Computed values

compound & case & theory & remark & lattice constant a [Å] & lattice constant c [Å] \\
\hline
wurtzite-type AlN containing Si at 6.25% of cation sites and charge-balancing cation vacancies at 2.08% of cation sites & (0001) film at +3% biaxial strain, one quasi-random Al44Si3N48 cell & r2SCAN & not checked against measurements & 3.191 & 4.884 \\
wurtzite-structure AlN containing 4.17 at.% calcium and 4.17 at.% titanium relative to total cations & stress-free, one quasi-random Al44Ca2Ti2N48 cell & PBEsol & not checked against measurements & 3.150 & 5.004 \\